Computed values

## ZrSnS2Te2 (space group Pm), sheet, 3 layers
SOGGA results
electronic density of states near the Fermi level (within about 0.2 eV): 0.259 states/eV per atom

## B2 thorium monoantimonide(110) surface, film thickness 8.1 Å
v2-sregTM results
electronic density of states near the Fermi level (within about 0.2 eV): 0.992 states/eV per atom

## rhombohedral SrNiAl2(11-20) surface (space group #160), film thickness 8.4 Å
vdW-DF3-opt1 results
remark: doubtful
electronic density of states near the Fermi level (within about 0.2 eV): 0.587 states/eV per atom

## Ti2STe3 (space group Pm), sheet, 2 layers
HSE06+D3(BJ) results
electronic density of states near the Fermi level (within about 0.2 eV): 0.224 states/eV per atom

## monoclinic Hf5CN4(100) surface (space group #12), film thickness 18.5 Å
HSEsol results
electronic density of states near the Fermi level (within about 0.2 eV): 0.219 states/eV per atom

## tetragonal IrCo4Al5(110) surface (space group #123), film thickness 8.1 Å
HSE06 results
remark: doubtful
electronic density of states near the Fermi level (within about 0.2 eV): 0.324 states/eV per atom

## MgLa2 (space group P4/mmm)
SG4 results
electronic density of states near the Fermi level (within about 0.2 eV): 1.278 states/eV per atom

## tetragonal ErIr2Si2(100) surface (space group #139), film thickness 4.0 Å
HSE06 results
remark: doubtful
electronic density of states near the Fermi level (within about 0.2 eV): 0.564 states/eV per atom

## tetragonal AuIn8(110) surface (space group #139), film thickness 13.9 Å
r2SCAN results
electronic density of states near the Fermi level (within about 0.2 eV): 0.407 states/eV per atom

## La2Pd6P, (0001) film, about 11 Å thick (on the ordered crystal's own axes), with Pt for the outermost Pd
WC results
remark: doubtful
electronic density of states near the Fermi level (within about 0.2 eV): 0.517 states/eV per atom

## tetragonal CeOsSi3 (space group #107)
r2SCAN results
electronic density of states near the Fermi level (within about 0.2 eV): 0.665 states/eV per atom

## Zr2NiCu (space group P21/m)
r2SCAN results
electronic density of states near the Fermi level (within about 0.2 eV): 0.701 states/eV per atom

## tetragonal Ti2CoGa(110) surface (space group #123), film thickness 9.8 Å
AM05 results
electronic density of states near the Fermi level (within about 0.2 eV): 1.069 states/eV per atom

## rhombohedral NaCd4As3 (space group #166)
r2SCAN results
electronic density of states near the Fermi level (within about 0.2 eV): 0.023 states/eV per atom

## cubic Ni8N(111) surface (space group #225), film thickness 4.1 Å
r2SCAN results
electronic density of states near the Fermi level (within about 0.2 eV): 1.164 states/eV per atom

## tetragonal LaPd4Sn2(001) surface (space group #136), film thickness 10.6 Å
r2SCAN results
electronic density of states near the Fermi level (within about 0.2 eV): 0.745 states/eV per atom

## Ta2WCu, slab cut parallel to the (110) plane, thickness ~9 Å, Ag replacing the outermost Cu atoms
r2SCAN results
electronic density of states near the Fermi level (within about 0.2 eV): 0.793 states/eV per atom

## tetragonal Ir4RhAl5(110) surface (space group #123), film thickness 8.5 Å
HSE06 results
electronic density of states near the Fermi level (within about 0.2 eV): 0.241 states/eV per atom

## monoclinic Mg3Rh2Zn4(100) surface (space group #12), film thickness 12.5 Å
PBEsol results
electronic density of states near the Fermi level (within about 0.2 eV): 0.346 states/eV per atom

## molybdenum, slab cut parallel to the (001) plane, thickness ~8 Å, W replacing the outermost Mo atoms
PBEsol results
electronic density of states near the Fermi level (within about 0.2 eV): 0.905 states/eV per atom

## Ba2LuWO6 (space group Fm-3m)
HSE06 results
electronic density of states near the Fermi level (within about 0.2 eV): 0.264 states/eV per atom

## tetragonal Nb2MoZn(110) surface (space group #123), film thickness 6.9 Å
optB86b-vdW results
electronic density of states near the Fermi level (within about 0.2 eV): 1.021 states/eV per atom

## Y2CoZn (space group P4/mmm)
OFR2 results
electronic density of states near the Fermi level (within about 0.2 eV): 0.676 states/eV per atom
average Fermi velocity: 4.235 10⁵ m/s
spin polarisation in the vicinity of the Fermi level: -2.44 %
maximum site-projected spin moment: 1.075 μB

## monoclinic Sr2Ga2Al (space group #12)
WC results
electronic density of states near the Fermi level (within about 0.2 eV): 0.541 states/eV per atom